Simulation summary

At the scalar-relativistic r2SCAN level, an isolated pair of neutral N and Si atoms (lowest electronic state found, spin-unrestricted) (remark: the basis may hold a barely bound electron too tightly) shows an excess of α over β electrons at an interatomic distance of 0.15 Å of 1. At the scalar-relativistic LDA level, an isolated pair of neutral Cl and Zn atoms (lowest electronic state found, spin-unrestricted) (remark: unlike r2SCAN's) shows an excess of α over β electrons at an interatomic distance of 0.45 Å of 1. According to scalar-relativistic CCSD(T), the Ni + Zn system (two neutral atoms in free space) (spin-polarized (unrestricted), lowest state found) (remark: unlike r2SCAN's) has an excess of α over β electrons at an interatomic distance of 0.8 Å of 4. At the scalar-relativistic r2SCAN level, an isolated pair of neutral F and K atoms (lowest electronic state found, spin-unrestricted) (remark: spin-contaminated, so the true ground state's may differ) shows an excess of α over β electrons at an interatomic distance of 0.125 Å of 0.00, an excess of α over β electrons at an interatomic distance of 0.15 Å of 0.00, an excess of α over β electrons at an interatomic distance of 0.2 Å of 0.00, an excess of α over β electrons at an interatomic distance of 0.25 Å of 0.00, an excess of α over β electrons at an interatomic distance of 0.3 Å of 0.00 and an excess of α over β electrons at an interatomic distance of 0.35 Å of 0.00. At the scalar-relativistic r2SCAN level, an isolated pair of neutral N and In atoms (lowest electronic state found, spin-unrestricted) shows an excess of α over β electrons at an interatomic distance of 1 Å of 0.00, an excess of α over β electrons at an interatomic distance of 1.1 Å of 0.00, an excess of α over β electrons at an interatomic distance of 1.2 Å of 0.00, an excess of α over β electrons at an interatomic distance of 1.3 Å of 0.00, an excess of α over β electrons at an interatomic distance of 1.4 Å of 0.00 and an excess of α over β electrons at an interatomic distance of 1.5 Å of 0.00. According to scalar-relativistic CCSD(T), an isolated pair of neutral Li and Tl atoms (lowest electronic state found, spin-unrestricted) (remark: unlike r2SCAN's) has an excess of α over β electrons at an interatomic distance of 2.4 Å of 0.00. According to scalar-relativistic ωB97M-V, the N + Zn system (two neutral atoms in free space) (spin-polarized (unrestricted), lowest state found) (remark: unlike r2SCAN's) has an excess of α over β electrons at an interatomic distance of 1.6 Å of 3. According to scalar-relativistic MP2, the Ca + Tl system (two neutral atoms in free space) (spin-polarized (unrestricted), lowest state found) (remark: unlike r2SCAN's) has an excess of α over β electrons at an interatomic distance of 0.5 Å of 1.